monoclinic HfO2, Li(i)-Ba(Hf)
functional: HSE06
remark: the host may rearrange around Ba_Hf–Li_i(+1); the host may rearrange around Ba_Hf(+1); a lower state of Ba_Hf(+1) may be missing
pair binding energy (positive = bound) for Fermi level at the host's own trapped hole's level: -0.26 eV